* Tb2BaTe4 [Pnma]: r²SCAN electronic permittivity by r2SCAN 7.56
* ScLa3O6 [R-3]: r²SCAN electronic permittivity by r2SCAN 4.10
* ZnMg2BN3 [P63/mmc]: r²SCAN electronic permittivity by r2SCAN 4.39
* scheelite-type VHoO4: r²SCAN electronic permittivity by r2SCAN 4.66
* Cs3(CO3)F [R-3c]: r²SCAN electronic permittivity by r2SCAN 2.48
* pseudobrookite-type TiSc2O5: r²SCAN electronic permittivity by r2SCAN 4.44
* GaZnAgTe3 [P-4]: r²SCAN electronic permittivity by r2SCAN 9.46
* BeAg2SiTe4 [I-4]: r²SCAN electronic permittivity by r2SCAN 9.07
* ZrHf2N4 [Pnma]: r²SCAN electronic permittivity by r2SCAN 9.05
* AlZn2CuSe4 [I-42m]: r²SCAN electronic permittivity by r2SCAN 6.71
* NbTlB2O6 [Pna21]: r²SCAN electronic permittivity by r2SCAN 3.76
* GaZnAsS [R3m]: r²SCAN electronic permittivity by r2SCAN 8.02
* HgCu2SiS4 [Pmn21]: r²SCAN electronic permittivity by r2SCAN 8.04
* α-Bi2O3 [P21/c]: r²SCAN electronic permittivity by r2SCAN 6.10
* ordered CuIn0.5Al0.5SeS [P1]: r²SCAN electronic permittivity by r2SCAN 7.66
* SnZrS3 [Pnma]: r²SCAN electronic permittivity by r2SCAN 9.46
* Tl4As2O7 [C2/c]: r²SCAN electronic permittivity by r2SCAN 4.65
* TaZn2N3 [Cmc21]: r²SCAN electronic permittivity by r2SCAN 6.35
* BaAs2O6 [P-31m]: r²SCAN electronic permittivity by r2SCAN 3.32
* ordered Mg0.125Zn0.875O [P3m1]: r²SCAN electronic permittivity by r2SCAN 4.06
* Tm3B5O12 [Pmna]: r²SCAN electronic permittivity by r2SCAN 3.38
* ilmenite-type NbLiO3 [R-3]: r²SCAN electronic permittivity by r2SCAN 4.15 [observed: NbLiO3 (R3c): electronic permittivity = 4.5 (single crystal, at 1060 nm, square of refractive index at 1.06 um)]
* Al2ZnGeN4 [I-42m]: r²SCAN electronic permittivity by r2SCAN 4.86
* BaHf(BO3)2 [R-3c]: r²SCAN electronic permittivity by r2SCAN 3.20
* PbSi3O8 [P3221]: r²SCAN electronic permittivity by r2SCAN 2.92
* Mg2Ge3O8 [C2/m]: r²SCAN electronic permittivity by r2SCAN 3.30
* AlIn2P3 [Imm2]: r²SCAN electronic permittivity by r2SCAN 8.71
* ordered Mg0.125Cd0.875Te [F-43m]: r²SCAN electronic permittivity by r2SCAN 7.08
* ordered Cd0.5Zn0.5Te0.5Se0.5 [R3m]: r²SCAN electronic permittivity by r2SCAN 7.12
* SnAl2Ga3Y3O14 [P321]: r²SCAN electronic permittivity by r2SCAN 3.58
* GaMg2CuS4 [Pmn21]: r²SCAN electronic permittivity by r2SCAN 5.15
* MgNa2Te2 [Ibam]: r²SCAN electronic permittivity by r2SCAN 4.61